Ir$_{3}$Gd$_{2}$Ge$_{5}$ (space group Ibam), 155Gd Mössbauer spectroscopy
functional: r2SCAN
Gd Mössbauer isomer shift with respect to a source in SmPd$_{3}$: 0.65 mm/s
Mössbauer quadrupole coupling of gadolinium: 2.24 mm/s
principal EFG component V$_{zz}$ at the Gd site: 5.10 ×10²¹ V/m²
EFG asymmetry parameter η at the Gd site: 0.99

C$_{15}$H$_{20}$Cl$_{2}$NRh (space group P2$_{1}$/m)
functional: r2SCAN+rVV10
minimum hydrogen–carbon bond distance d$_{min}$: 1.08 Å
minimum nitrogen–carbon bond distance d$_{min}$: 1.34 Å
nearest-neighbour C–C distance: 1.39 Å
minimum nitrogen–rhodium bond distance d$_{min}$: 2.11 Å
minimum rhodium–chlorine bond distance d$_{min}$: 2.43 Å

V$_{3}$Ag$_{2}$TeS$_{6}$ (space group Amm2)
functional: HSE06
magnitude of the largest V magnetic moment within atomic spheres: 1.22 μB

TmH3 (space group P-3c1)
functional: r2SCAN
volume: 8.9 Å^3/atom

Pt$_{5}$Pd$_{5}$Nb$_{2}$ (space group C2/m)
functional: r2SCAN
minimum niobium–platinum bond distance d$_{min}$: 2.72 Å
nearest-neighbour Pt–Pt distance: 2.72 Å
minimum niobium–palladium bond distance d$_{min}$: 2.74 Å
minimum palladium–platinum bond distance d$_{min}$: 2.76 Å

ZnAuPtZr (space group F-43m)
functional: r2SCAN
DOS at E$_{F}$ with SOC: 0.51 per eV per atom

RuCrSr$_{4}$O$_{8}$ (space group Cmmm)
functional: r2SCAN+U shifted to the HSE06 gap
calculated E$_{onset}$ − E$_{g}$: 0.21 eV
threshold energy for direct absorption of 10 per micrometer: 2.18 eV
absorption coefficient at 589 nm from direct transitions: 1.3 per μm
η$_{max}$ of an ideal 0.5 μm thick solar cell (direct transitions only): 18.7 %

BaCa3Cu (space group Pm-3m)
functional: r2SCAN
unscreened free-carrier plasma energy ħω_p: 2.77 eV
energy of the lowest-lying plasmon: 4.12 eV
spectral width of the transmission window above the plasmon: 0.00 eV
LSPR quality factor −ε′/ε″ (λ = 633 nm): 0.83
solar energy absorption of an opaque layer: 40 %
luminous transmittance of a 10 nm thick film: 47 %

TlCu4F7 (space group Immm)
functional: r2SCAN
modulus of the Cu atomic spin moment with SO coupling: 0.42 μB
net spin magnetisation including spin-orbit coupling: 1.99 μB per formula unit

SnPd$_{2}$LaSb (space group P4/nmm)
functional: r2SCAN
DOS at E$_{F}$ with SOC: 0.37 per eV per atom

Pb3Po2Br2 (space group C2/m)
functional: HSE06
calculated bandgap: 1.13 eV

A15 PtMo$_{3}$ (space group Pm-3n)
functional: r2SCAN
E$_{f}$: -0.10 eV/atom